At the transition-state theory on HSE06-D3(BJ)//r2SCAN+rVV10 level, RuO4 adsorbed on a full inhibitor layer of benzotriazole (bound by benzotriazole + OH* → C6H4N3* + H2O; 2.1 per nm²), less one molecule per cell, on amorphous SiO2 with 4.1×10¹⁴ OH/cm² (1.45 nm² cell, gas at 10 Pa) (remark: not checked against measurements; one patch of a glass that a learned potential made; the reference layer relaxed to a lower form; the slab has a lower form; with estimated vibrations) shows a log10 of the fractional coverage of physisorbed or chemisorbed intact molecules in equilibrium with the gas at 250 °C, not counting reactions of -7.1.